According to GGA-PBEsol, Sr6TaSe8 in Fm-3m has a volume of 30 Å³ per atom. At the r²SCAN level, cubic Rh3Cr in Pm-3m, cubic ([111] axis strained uniaxially by +3.6%) shows a volume of 14 Å³ per atom. According to PET-OMat-S (machine-learned potential), triclinic VZr2Te4 in P-1, triclinic has a volume of 26 Å³ per atom. According to r²SCAN, cubic SnMg7 in Fm-3m, cubic (+3% biaxial strain parallel to (001)) has a volume of 23 Å³ per atom. According to r²SCAN, monoclinic BaPAs in P2_1/m, monoclinic has a volume of 28 Å³ per atom. At the r²SCAN+rVV10 level, Ta4ZrTe10 in R3m shows a volume of 28 Å³ per atom. At the GGA-PBEsol level, CdMg7S6Se2 in P3m1 shows a volume of 24 Å³ per atom. According to PET-OMAD-S (machine-learned potential), Y2WMoGe2C in Cm (-3% uniaxial strain along [001]) has a volume of 17 Å³ per atom. According to PET-OMat-S+D3(BJ) (machine-learned potential), 3R-molybdenum diselenide in R3m, rhombohedral ([0001] axis strained uniaxially by -2%) has a volume of 19 Å³ per atom. At the MACE-MPA-0 (machine-learned potential) level, Cd4SSe2Te in P4/mmm (at 1.5 GPa) shows a volume of 24 Å³ per atom. At the PET-OMat-S (machine-learned potential) level, orthorhombic Al8NiTa2Ti in Fmmm, orthorhombic (Fmmm-type order, 100% pairs of dissimilar atoms) shows a volume of 16 Å³ per atom. According to GGA-PBEsol, hexagonal GaInLa in P6_3/mmc, hexagonal has a volume of 25 Å³ per atom.